Computed values

Crystal, Symmetry, Theory, Remark, Result
Gd3MgO, "Pm-3m, cubic", r2SCAN, -, first-step mass gain due to Mg uptake 6.3 %
trigonal PtSe2(0001) deposited on orthorhombic InGaN2(010) [wurtzite (10-10)], -, r²SCAN+rVV10, this method failed a lab check: work of separation, work of separation 0.664 J/m2
"cubic RbCl(100) deposited on cubic KBr(100), fit 2", -, r²SCAN+rVV10, -, work of separation 0.164 J/m2; minimum interfacial distance 3.46 Å; dipole-induced potential shift at the interface -0.247 eV
Im-3m W(110) on P63/mmc Er(0001), -, r²SCAN+rVV10, -, work of separation 3.74 J/m2; minimum interfacial distance 2.84 Å; junction contact potential 1.64 eV